Simulation summary

amorphous HfO2 with 6.7 OH per nm², reaction O-H* + Y(MeCp)3 → O-Y(MeCp)2* + MeCpH (Y(MeCp)3 = tris(methylcyclopentadienyl)yttrium) at a full inhibitor layer of (dimethylamino)trimethylsilane (bound by SiMe3(NMe2) + H* → SiC3H9* + C2H7N; 2.5 per nm²), 1.19 nm² cell
functional: r2SCAN+rVV10
remark: not checked against measurements; a surface atom is drawn up, over an unknown barrier; one patch of a glass that a learned potential made
ΔE_rxn (separated reactants → adsorbed products): 1.07 eV
ΔE_rxn (separated reactants → separated products): 1.77 eV